First-principles data

orthorhombic LaMgB [Cmcm, #63] by DFT (r2SCAN) => states at the Fermi level 0.55 per eV per atom
hexagonal Mg5Pd3Ag [P63/mcm, #193] by DFT (r2SCAN) => states at the Fermi level 0.33 per eV per atom
orthorhombic In7Bi3 [Cmmm, #65] by r2SCAN+rVV10 => states at the Fermi level 0.46 per eV per atom
cubic AlTi7N8 [Fm-3m, #225] by DFT (r2SCAN) => states at the Fermi level 0.42 per eV per atom
tetragonal Mn2Co5SiB2 [P4/mbm, #127] by DFT (r2SCAN) => states at the Fermi level 0.41 per eV per atom
tetragonal SrIn2Sn2 [I4/mmm, #139] by DFT (r2SCAN) => states at the Fermi level 0.36 per eV per atom
orthorhombic K3Li2F6 [Fmmm, #69] by DFT (r2SCAN) => states at the Fermi level 0.30 per eV per atom
orthorhombic La2GaP [Cmcm, #63] by r2SCAN+rVV10 => states at the Fermi level 0.57 per eV per atom
monoclinic Ag5TeS6 [C2/m, #12] by DFT (r2SCAN) => states at the Fermi level 0.57 per eV per atom
ZrFe4In [F-43m] by DFT (r2SCAN) => states at the Fermi level 1.04 per eV per atom
TiTaMo2 [Fm-3m] by DFT (r2SCAN) => states at the Fermi level 1.19 per eV per atom
monoclinic K3MnCr2Se6 [C2/m, #12] by DFT (r2SCAN) => states at the Fermi level 0.29 per eV per atom
tetragonal Sr3Sn2 [P4/mbm, #127] by DFT (r2SCAN) => states at the Fermi level 0.59 per eV per atom
tetragonal Y2WRu5B2 [P4/mbm, #127] by DFT (r2SCAN) => states at the Fermi level 0.52 per eV per atom
orthorhombic Zr2Mn3 [Fdd2, #43] by DFT (r2SCAN) => states at the Fermi level 0.77 per eV per atom
LaYCo2 [Pmc21] by DFT (r2SCAN) => states at the Fermi level 0.45 per eV per atom
SrMg10Pd2 [Fmmm] by DFT (r2SCAN) => states at the Fermi level 0.46 per eV per atom
monoclinic Y4GeAsS2 [P2/m, #10] by DFT (r2SCAN) => states at the Fermi level 0.21 per eV per atom
monoclinic LaPtH5 [C2/c, #15] by DFT (r2SCAN) => states at the Fermi level 0.083 per eV per atom
CaGe [Cmcm] by DFT (r2SCAN) => states at the Fermi level 0.39 per eV per atom
tetragonal Ti5FeCo4 [P4/mmm, #123] by DFT (r2SCAN) => states at the Fermi level 0.54 per eV per atom
cubic LiLuPtPb [F-43m, #216] by DFT (r2SCAN) => states at the Fermi level 0.005 per eV per atom
orthorhombic Ba2CuAu [Pmc21, #26] by DFT (r2SCAN) => states at the Fermi level 0.62 per eV per atom
Ba2MgAg6Zn [C2/m] by DFT (r2SCAN) => states at the Fermi level 0.50 per eV per atom